First-principles data

F adatom on the Mo(110) surface with an initial C areal density of 10.7 nm⁻², supercell area of 1.12 nm² by rev-vdW-DF2 (remark: the surface itself rearranges; the layer rearranges into a lower form than its reference; may include a further rebuilding of the surface) -> d_min(F–Mo), adsorbate F to surface Mo 1.89 angstrom